Calculated properties

Fe6In2Sn3Pb in Imm2 by r²SCAN+rVV10 (remark: not the ground state; doubtful: it includes the strain energy of another functional's geometry) → energy of mixing from Fe3InSn2 and Fe3InPb2 in the P6/mmm structure 6.869 meV/atom